Crystal, Case, Method, Remark, Result
aqueous-phase ligand substitution [Ni(H2O)6]²⁺ + C3H6NO3⁻ → [Ni(C3H6NO3)(H2O)4]⁺ + 2 H2O, "ligand, in any protonation state: L-serinate", r2SCAN-D4/SMD//B3LYP-D4 with no outer waters, the same calculation in ωB97M-V/SMD missed its lab check; the method's mean absolute error on like measurements is 8.8 log units, base-10 logarithm of the binding constant K at 25 °C 15.1
[Cu(H2O)4]⁺(aq) + C2H2N3⁻(aq) ⇌ [Cu(C2H3N3)(OH)](aq) + 3 H2O, "ligand, in any protonation state: 1,2,4-triazole", DLPNO-CCSD(T)/CBS//B3LYP-D4 plus ωB97M-V/SMD solvation with no outer waters, the same calculation in ωB97M-V/SMD missed its lab check; the method's mean absolute error on like measurements is 9.5 log units, base-10 logarithm of the binding constant K at 25 °C 17.2
binding of Cl⁻ to [BiCl3(H2O)3] in water to give [BiCl4(H2O)2]⁻ and H2O, -, PBE0-D3(BJ)/SMD//B3LYP-D4 with no outer waters, the same calculation in ωB97M-V/SMD missed its lab check; the method's mean absolute error on like measurements is 8.8 log units, base-10 logarithm of the binding constant K at 25 °C 7.6
aqueous-phase ligand substitution [Ba(H2O)9]²⁺ + HPO4²⁻ → [Ba(HPO4)(H2O)7] + 2 H2O, "ligand, in any protonation state: phosphate", ωB97M-V/SMD//B3LYP-D4 with 12 explicit outer waters, this method missed its lab check; the method's mean absolute error on like measurements is 1.8 log units, base-10 logarithm of the binding constant K at 25 °C -1.4; standard Gibbs free energy change for the reaction at 25 °C 7.9 kJ/mol